First-principles data

Compound & Symmetry & System & Functional & Remark & Result \\
\hline
In$_2$Ga$_3$P$_2$Sb$_3$(010) surface & #8 & thickness t = 6.4 Å & HSE06 hybrid DFT & - & mean distance to the nearest neighbour 2.487 Å; distance between the film's outermost nuclei 5.174 Å; shortest distance between two atoms 2.329 Å \\
MgGa$_2$SnO$_6$ & #164 & neutral $\mathrm{V_{Sn}}$, supercell of 40 atoms & MS2 & doubtful: the moment doesn't fit the electron count, so bands are partly filled on this k-mesh & net spin moment of the cell 3.526 μB; largest spin moment on one atom 0.469 μB \\
Hf$_2$Nb$_2$Ta$_3$TiC$_8$ & #1 & - & DFT-LDA & doubtful: it includes the strain energy of another functional's geometry & energy of formation -0.85 eV per atom \\
Be$_2$SnSiP$_4$ & #82 & - & SCAN+rVV10 & doubtful: it includes the strain energy of another functional's geometry & energy of formation -0.35 eV per atom \\
Mg$_2$VO$_4$ & #227 & - & DFT-LDA & doubtful: it includes the strain energy of another functional's geometry & energy of formation -2.90 eV per atom \\
CaCo2SiGe & I4mm & As substituting for Si, 1 in 5 & r2SCAN meta-GGA & - & density of states within about 0.4 eV of the Fermi level 0.465 states/eV per atom \\
Mn$_2$NiO$_8$ & #147 & - & rVV10 & - & volume 13.2 Å³ per atom \\
Sr$_2$Pt$_6$BSb & #166 & $\mathrm{P_{B}}$, 1 out of 4 & r²SCAN+rVV10 & - & density of states within about 0.4 eV of the Fermi level 0.385 states/eV per atom \\
MgCdSeTe(010) surface & #9 & thickness t = 4.4 Å & r²SCAN+D3(BJ)-ATM & - & electron affinity 3.14 eV \\
zircon-type LuCrO$_4$(110) surface & - & thickness t = 4.9 Å & GGA-PBEsol & - & net moment 0.17 μB per atom \\
Sr4Zn & I4/mmm & - & r²SCAN+rVV10 & - & density of states within about 0.4 eV of the Fermi level 1.030 states/eV per atom \\
TiSn$_2$Pt$_2$Se$_{10}$ & #156 & $\mathrm{In_{Pt}}$ (site 1 of 2), 1 out of 6 & r²SCAN+rVV10 & - & substitution energy -0.07 eV \\
BaCu$_2$Sb$_2$(100) surface & #129 & thickness t = 9.3 Å & DFT-LDA & doubtful: it includes the strain energy of another functional's geometry & surface energy 0.81 J/m² \\
ordered Mg$_{0.5}$Cd$_{0.5}$Te(11$\bar{2}$0) surface & #160 & thickness t = 6.9 Å & HSE12 & doubtful: it includes the strain energy of another functional's geometry & surface energy 0.32 J/m² \\
α-lead(IV) oxide & - & $\mathrm{Fe_{Pb}}$, 25% Fe substitution & r2SCAN meta-GGA & - & net spin moment of the cell 2.078 μB; largest spin moment on one atom 1.795 μB \\
VNi2Al & Fm-3m & Fe substituting for Ni, 1 in 16 & r²SCAN+rVV10 & doubtful & density of states within about 0.4 eV of the Fermi level 0.913 states/eV per atom; spin polarisation near the Fermi level 1.33 %; net spin moment of the cell 3.217 μB; largest spin moment on one atom 2.062 μB \\